At the DFT (PBEsol) level, NaCl-type lanthanum monoxide shows an electrical resistivity of a square nanowire 8 nm wide at 300 K of 24.0 micro-ohm cm.
At the r2SCANh level, Ge2 O6 Ti1 (P42/mnm, #136) shows a calculated min. direct gap of 2.93 eV, a calculated electronic band gap Eg with SOC included of 2.93 eV, a density ρ of 5.56 g cm⁻³ and a formation energy ΔEcp relative to the most competing phases of 35 meV per atom.
At the hybrid DFT (HSE06) level, Ba3 Mo2 O9 (C2/c, #15) shows a calculated energy gap of 4.10 eV.
At the strained cells' stresses (r2SCAN+rVV10) level, Ag1 Ga1 Mg2 S4 (I-42m, #121) shows a longitudinal elastic modulus (AMSET input) of 93 GPa.
At the r2SCAN+rVV10, harmonic level, Hg1 Se1 Te1 Zn1 (R3m, #160) (element: Hg) shows an RMS displacement of Hg along one axis at 298 K (r2SCAN) of 0.191 Å.
At the Boltzmann equation in r2SCAN, with Ag's mass set to 24 level, Ag1 Mn4 Se8 (F-43m, #216) (temperature: 300, mass of: Ag, mass: 24.0) shows a mean relative phonon linewidth at 300 K (BTE, r2SCAN, one element's mass changed) of 1.36 %, a relative coherence contribution to the lattice thermal conductivity at 300 K (BTE, r2SCAN, one element's mass changed) of 3.95 %, a r2SCAN BTE 4ph share of heat-carrying phonon scattering at T = 300 K with mass substitution on one element of 7.0 % and a phonon mean free path at 50% cumulative lattice thermal conductivity at 300 K (BTE, r2SCAN, one element's mass changed) of 42.4 nm.
At the DFT (r2SCAN) level, Mg2 O7 Rb2 Si2 (P-31m, #162) shows a magnetic moment of 0.00 μ_B/atom.
According to DFT (r2SCAN), C2 O1 Ti6 (P42/mnm, #136) has a density ρ of 4.73 g cm⁻³, a formation energy ΔEcp relative to the most competing phases of 4 meV per atom, a cohesion energy of 6.31 eV atom⁻¹ and a density of states at the Fermi level of 0.50 per eV per atom.
At the G0W0 with spin-orbit coupling level, O1 Te1 Zr1 (P4/nmm, #129) shows a calculated energy gap of 1.35 eV.
At the revTPSS level, Al2 B2 Mn3 (Cmmm, #65) shows a cell volume per atom of 9.9 Å³/atom.
According to DFT (r2SCAN), B1 Ca1 Ga1 O4 (Ccc2, #37) has a magnetic moment of 0.00 μ_B/atom.
At the DFT (r2SCAN) level, Nb6 Sn6 Y1 (P6/mmm, #191) shows a G of 81 GPa and a modulus of elasticity of 201 GPa.
According to r2SCAN+U, with HSE06's ε∞, Al3 Cr1 O6 (R3, #146) has a maximum zone-center phonon frequency with LO-TO splitting of 861 cm^-1.
When ZnIn2Se4 (I-4) is measured, the density is 5.44 g/cm³ (defect chalcopyrite). At the DFT (r2SCAN) level, zinc indium selenide (I-4, #82) shows a density ρ of 5.28 g cm⁻³, a formation energy ΔEcp relative to the most competing phases of -20 meV per atom and a cohesion energy of 3.10 eV atom⁻¹.
According to the Bethe-Salpeter equation for an X-ray absorption spectrum (on r2SCAN's bands), H14 Na1 O24 P8 Sc3 (P-1, #2) (remark: at one of P's 4 sites) has a BSE absorption cross-section at the first P K-edge peak of 0.59 Mb.
At the Meep, on r2SCAN+rVV10 level, As4 Mg1 Sn2 Zn1 (I-4, #82) (gap: own, wavelength: 365, period: 100, width: 30, height: 150) shows a wire-grid polarizer extinction ratio at 365 nm of 26.9 dB and a WGP transmittance at 365 nm of 66 %.